c-ZrO2 (111) slab in vacuum (Fm-3m, 5 cation layers), H2O coverage of 4 per 45 Å² on each side / r2SCAN+rVV10 (remark: not checked against measurements; the film left that phase as it relaxed, and what it became depends on the search) / mean bond length of OH bound to 3 cations (at the surface): 2.35 Å / mean Bader charge of OH bound to 3 cations (at the surface): -0.72 e / mean bond length of H2O bound to 1 cation (at the surface): 2.49 Å / mean Bader charge of H2O bound to 1 cation (at the surface): -0.02 e
a free-standing (011) film of 8 cation layers cut from polar orthorhombic (Pca21) HfO2, polar axis c, with 3 H2O taken up on each face per 37 Å² cell / r2SCAN+rVV10 (remark: not checked against measurements) / mean bond length of OH bound to 3 cations (at the polarization's positive face): 2.25 Å / mean Bader charge of OH bound to 3 cations (at the polarization's positive face): -0.68 e / mean bond length of H2O bound to 1 cation (at the polarization's positive face): 2.25 Å / mean Bader charge of H2O bound to 1 cation (at the polarization's positive face): 0.00 e